With SCAN+rVV10, we obtain for a neutral Sb-on-Tl antisite (site 1 of 2) in TlSbSe2 (space group P1) (32-atom cell, from the pure elements) (remark: doubtful: it includes the strain energy of another functional's geometry) an energy of formation of 1.6 eV.

With PBEsol+D3(BJ), we obtain for the (101̄1) surface of rhombohedral AlCa₄Ga₂ (space group R3̄m) (slab thickness = 13.1 Å) a calculated band-gap energy of 0.0 eV.

Calculations on a Hf atom occupying a Sc lattice site (Hf_{Sc}) (next to 5 Br and 1 Co) in rhombohedral Br₁₂CoSc₇ (space group R3̄) (7.14% Hf-doped) with r²SCAN yield an a-axis lattice constant of 13.93 Å, a lattice constant c of 9.602 Å, a mean dopant-site bond length (CN = 6) of 2.723 Å and a relative change in mean atomic volume of -0.429 %.

Calculations on tetragonal Cu₃Zn (space group I4/mmm) with GGA-PBEsol yield an average DOS within approximately ±0.4 eV of the Fermi level of 0.286 states/eV per atom.

Calculations on the (100) surface of V5Mo2 (space group C2/m) (9.0 Å film) with r²SCAN yield an average DOS within approximately ±0.2 eV of the Fermi level of 0.980 states/eV per atom.

With HSE, we obtain for the (100) surface of orthorhombic KNa₂P (space group Pmmn) (slab thickness = 9.8 Å) a calculated band-gap energy of 0.7 eV.

Calculations on the (11-20) surface of Ba2AuO2Br (space group R-3m) (6.4 Å film) with r²SCAN yield a CBM depth below vacuum of 1.5 eV.

With MACE-MPA-0 (machine-learned potential), we obtain for orthorhombic As₃Ni₄PYb₂ (space group Amm2) a volume per atom of 16 A^3/atom.

With mTASK, we obtain for a neutral F interstitial (Fᵢ) in monoclinic HfS₆SnTi (space group Cm) (27-atom host supercell) a calculated largest eigenvalue gap in the neighborhood of the Fermi level of 1.118 eV and a calculated gap between the highest occupied and lowest unoccupied levels of 0.000 eV.

With DFT-LDA, we obtain for a Ni atom occupying a Pd lattice site (Ni_{Pd}) in B2 MnPd (space group Pm3̄m) (1 out of 16) an average DOS within approximately ±0.4 eV of the Fermi level of 0.744 states/eV per atom, a net magnetic moment of the simulation cell (spin only) of 0.003 Bohr magnetons and a largest local spin magnetic moment μ_spin of 3.588 Bohr magnetons.

Calculations on a neutral Cl-on-I antisite (site 3 of 3) in Y2H2ClI3 (space group P3m1) (32-atom cell) with HSE06+D3 yield a calculated largest eigenvalue gap in the neighborhood of the Fermi level of 4.014 eV and a calculated gap between the highest occupied and lowest unoccupied levels of 4.014 eV.

With HSE, we obtain for the (010) surface of W2Ga2Al7 (space group C2/m) (12.2 Å film) a work function φ of 4.0 eV.

Calculations on the (110) surface of tetragonal AgY₅ (space group P4/mmm) (slab thickness = 7.5 Å) with HSEsol (remark: doubtful: it includes the strain energy of another functional's geometry) yield a surface formation energy of 1.0 J m⁻².

With HSE, we obtain for the (110) surface of monoclinic Cu₂HfSe₂Te (space group C2/m) (slab thickness = 11.5 Å) a calculated band-gap energy of 1.6 eV.

With r2SCAN+SOC, we obtain for AuAl (space group Pnma) a volume per atom of 17 A^3/atom.

With GGA-PBEsol, we obtain for a Mn atom occupying a Zn lattice site (Mn_{Zn}) (site 2 of 2) in trigonal MgO₃Zn₂ (space group P3̄m1) (1 out of 16) a net magnetic moment of the simulation cell (spin only) of 4.938 Bohr magnetons and a largest local spin magnetic moment μ_spin of 4.184 Bohr magnetons.